{"formula": "V_O complex with 2 N replacing 2 neighboring O, near the a-Al₂O₃/a-InGaZnO₄ interface", "case": "within non-crystalline Al₂O₃, 2.0 Å from interface no. 1", "xc": "HSE", "remark": "one site in one model; includes a wider rearrangement of the stack; this method missed its lab check", "Fermi level above the amorphous InGaZnO₄ VBM at which charge states +3 and +1 have equal formation energy [eV]": 1.69}
{"formula": "V_O complex with 2 N replacing 2 neighboring O, near the a-SiO₂/a-InGaZnO₄ interface", "case": "within non-crystalline SiO₂, 0.3 Å from interface no. 1", "xc": "HSE", "remark": "one site in one model; a metastable level; this method missed its lab check", "Fermi level above the amorphous InGaZnO₄ VBM at which charge states -1 and -2 have equal formation energy [eV]": 2.55}